low-density a-InGaZnO4 (ρ = 5.24 g/cm³), O atom (bonded to 2 In and 1 Ga; 3.53 Å from the defect) at interstitial H (charge +1; as a hydroxyl; nearest metals Ga at 2.4 Å, In at 2.6 Å, Zn at 3.2 Å, Zn at 3.4 Å and Ga at 3.8 Å)
functional: LAK on r2SCAN geometries
remark: such values missed their lab check; a learned potential made the glass; the structure isn't a minimum in HSE06
nuclear quadrupole coupling constant C_Q of ¹⁷O: 4.18 MHz